Calculated properties

1. TaSiC2 in P3m1: TPSS atomic volume 12.3 A^3/atom
2. NbPt3S6Se2 in P2/m, #10, under 6 GPa: PBE+D3(BJ) atomic volume 17.0 A^3/atom
3. Al4Ga2N3Sb3 in P3m1, #156, under 0.5 GPa: rVV10 atomic volume 18.3 A^3/atom
4. I6PbSn in R3, #146, uniaxial strain ∥ [11-20]: -0.8%: r²SCAN+D3(BJ) atomic volume 42.2 A^3/atom